Calculations on Cd on the Si site in 4H-SiC (Wyckoff 2b site, 4-fold coordinated by C, mean neighbour distance 1.89 Å) with r2SCAN (remark: the spin is unsure; this charge state isn't settled) yield a local moment on the Cd atom (charge +1, in its PAW sphere) of 0.21 μB.